Calculated properties

r2SCAN molecular dynamics run on GaN(0001), with H on three in four of the top Ga atoms, recoil ejection of N from the surface, N atom 2.31 Å below the topmost atom, with 4 N-Ga bonds to the surface, 11.93 eV recoil along the outward surface normal, 1.05 nm² cell, 0 K, single trajectory finished: spin moment inside the atomic spheres of the nitrogen at 50.73 fs = 1.74 μ_B, spin moment inside the atomic spheres of the nitrogen at 67.12 fs = 1.82 μ_B, spin moment inside the atomic spheres of the nitrogen at 87.45 fs = 1.89 μ_B